Computed values

With r2SCAN, we obtain for AlAs (F-43m) (pulled along [111] under a steady isostatic pressure of 8 GPa, otherwise free to deform, stress and strain zeroed after pressurization) a H(ε = 1%) − H(ε = 0) in tension of 1.0 meV/atom, a H(ε = 2.5%) − H(ε = 0) in tension of 6.4 meV/atom, a H(ε = 5%) − H(ε = 0) in tension of 25.2 meV/atom, a H(ε = 7.5%) − H(ε = 0) in tension of 56.1 meV/atom, a H(ε = 10%) − H(ε = 0) in tension of 98.3 meV/atom and a H(ε = 12.5%) − H(ε = 0) in tension of 150.8 meV/atom.

With r2SCAN, we obtain for Al (Fm-3m) (pulled along [111] under a steady isostatic pressure of 8 GPa, otherwise free to deform, stress and strain zeroed after pressurization) (remark: past the first instability in r2SCAN) a H(ε = 17.5%) − H(ε = 0) in tension of 168.3 meV/atom.